low-density amorphous structure of InGaZnO4 at 4.75 grams per cubic centimetre, O atom (neighbours Ga at 1.77 Å (which has 4 O), Zn at 1.94 Å (4 O), Zn at 1.96 Å (3 O)), quenched, defect-free, sample ID 7, 1 eV broadening applied, energy calibrant: measured ZnO peak | r2SCAN with half a core hole (remark: not checked against measurements; a learned potential made the glass) | σ_peak (O K-edge absorption, 1st of 3 peaks) 0.85 Mb | O K-edge absorption cross section at the 2nd of 3 peaks 1.04 Mb | O K-edge absorption cross section at the 3rd of 3 peaks 1.03 Mb